First-principles data

zinc solute at the Σ5 (210)[001] coincidence-site-lattice symmetric tilt boundary in bcc tungsten, most stable site, solute coverage of 1 atom per 0.90 nm² by r2SCAN → shortest Zn–W interatomic distance involving the solute 2.50 Å, Bader charge of the Zn solute -0.35 e, V_Vor(Zn solute) 14.9 Å^3